Crystal	Space group	Functional	ρ(300 K) [μΩ-cm]
Sc2SbTe	R3m	r2SCAN	56.8